{"formula": "cubic perovskite potassium cadmium trifluoride", "case": "holes in the valence band", "xc": "r2SCAN + SOC", "Seebeck coefficient at 300 K and a carrier concentration of 1e+18 cm⁻³ [μV/K]": 697, "Seebeck coefficient at 300 K and a carrier concentration of 1e+19 cm⁻³ [μV/K]": 499, "Seebeck coefficient at 300 K and a carrier concentration of 1e+20 cm⁻³ [μV/K]": 301, "Seebeck coefficient at 300 K and a carrier concentration of 1e+21 cm⁻³ [μV/K]": 107}
{"formula": "gillespite-type SrCrSi4O10", "xc": "r2SCAN+U", "square root of the c-axis mean-square displacement (MSD) of Sr at 298 K [Å]": 0.090, "root-mean-square displacement of strontium perpendicular to the c axis at 298 K [Å]": 0.095, "square root of the c-axis mean-square displacement (MSD) of Cr at 298 K [Å]": 0.112, "root-mean-square displacement of chromium perpendicular to the c axis at 298 K [Å]": 0.069, "square root of the c-axis mean-square displacement (MSD) of Si at 298 K [Å]": 0.088, "root-mean-square displacement of silicon perpendicular to the c axis at 298 K [Å]": 0.074}
{"formula": "La3AgSiS7", "sg": "#173", "xc": "DFT (r2SCAN)", "maximum TSM electromechanical coupling k² [%]": 1.9, "maximum e_31,f of a clamped film [C m⁻²]": 0.52, "largest energy harvesting figure of merit e_31,f²/ε [GPa]": 1.9}
{"formula": "KCrF6", "sg": "#148", "xc": "r2SCAN+U", "remark": "has imaginary modes; without LO-TO splitting", "maximum zone-center phonon frequency (no LO-TO splitting) [1/cm]": 662}
{"formula": "Ag2MgF8", "sg": "#14", "xc": "DFT (r2SCAN)", "square root of the per-axis mean-square displacement (MSD) of Ag at 0 K [Å]": 0.039, "square root of the per-axis mean-square displacement (MSD) of Mg at 0 K [Å]": 0.054, "square root of the per-axis mean-square displacement (MSD) of F at 0 K [Å]": 0.068}
{"formula": "half-Heusler ZrCoBi", "xc": "r2SCAN + SOC", "remark": "The undoped crystal's own electrons and holes change the coefficient by 10 μV/K or more up to 10¹⁹ per cm³ at 900 K, and the second set's often at heavier doping and lower temperature too. Those values hang on the gap, and on giving electrons and holes the same relaxation time. HSE06 gives these bands a gap of 1.24 eV", "undoped Seebeck coefficient at 600 K [μV/K]": 32, "undoped Seebeck coefficient at 900 K [μV/K]": -37}
{"formula": "Cr3Te4", "sg": "#12", "xc": "r2SCAN+rVV10", "axial strain ε_a (%) at a volume strain of 1%": 0.41, "relative change in lattice constant b (%) for a volume expansion of 1%": 0.28, "per cent change in c-axis length for a unit-cell volume change of 1 per cent": 0.32}
{"formula": "ScGaO3", "sg": "#194", "case": "conduction electrons", "xc": "HSE06 + SOC", "Seebeck coefficient at 900 K and a carrier concentration of 1e+18 cm⁻³ [μV/K]": -518, "Seebeck coefficient at 900 K and a carrier concentration of 1e+19 cm⁻³ [μV/K]": -322, "Seebeck coefficient at 900 K and a carrier concentration of 1e+20 cm⁻³ [μV/K]": -147}